Compound, Case, Method, Remark, Initial-state Ga 1s binding energy relative to the average for gallium in the defect-free film [eV], "Initial-state contribution to the Ga 1s binding energy shift, referenced to the same atom with no defect present [eV]"
a-InGaZnO₄ (cooling rate 270 K/ps), "Ga atom (bonded to 4 O; to 5 O without the defect; 2.35 Å from the defect) at an O vacancy holding one H (charge +1; as H on metal; the missing O was bonded to 2 In and 2 Ga; nearest metals Ga at 1.8 Å, In at 2.1 Å, Ga at 2.3 Å, In at 2.5 Å and In at 3.6 Å)", DFT-r2SCAN, "not checked against measurements; a learned potential made the glass; without the cell's charged background, about 0.2 eV higher per unit of positive charge; with the core hole its sign may differ", 0.63, 0.34